Calculated properties

Within r2SCAN, a nitrogen-for-oxygen substitution (N_O) (site 1 of 3) in SrRuP2O8 [C2/m] (3.12% N-doped) is found to have a total spin moment m_s of the cell of 7 μB and a highest spin moment of any atom of 1.242 μB.
A nitrogen-for-oxygen substitution (N_O) (site 1 of 3) in ScMnO3 [P21/c] (sublattice concentration 1/24) was studied in rev-vdW-DF2+U (remark: not the ground state), where its total spin moment m_s of the cell equals 31 μB and its highest spin moment of any atom equals 3.848 μB.
Within PBEsol, a neutral As vacancy in Ba4Au2AsP [P2/m] (32-atom cell) (remark: doubtful) is found to have a total spin moment m_s of the cell of 0.313 μB and a highest spin moment of any atom of 0.009 μB.
Within vdW-DF, a neutral tin self-interstitial (Sn_i) in Sn3Pt2S10 [P-3m1] (45-atom simulation cell) (remark: doubtful) is found to have a total spin moment m_s of the cell of 0.001 μB.
A neutral Sb vacancy in Sr2SbBr [R-3m] (28-atom cell) was studied in HSE06 (remark: doubtful), where its total spin moment m_s of the cell equals 1 μB.
Within DD-RSH-CAM, a cadmium-for-scandium substitution (Cd_Sc) (site 2 of 2) in Y2Sc4InN7 [R-3m] (sublattice concentration 1/12) (remark: doubtful) is found to have a total spin moment m_s of the cell of 0.500 μB and a highest spin moment of any atom of 0.047 μB.
A rhodium-for-strontium substitution (Rh_Sr) in cubic perovskite SrSiO3 (sublattice concentration 1/8) was studied in rev-vdW-DF2, where its total spin moment m_s of the cell equals 3.001 μB and its highest spin moment of any atom equals 2.300 μB.
Rb6Ag3Cr3Se2Cl16 [P1] (close pair) was studied in HLE17, where its total spin moment m_s of the cell equals 9 μB and its highest spin moment of any atom equals 3.407 μB.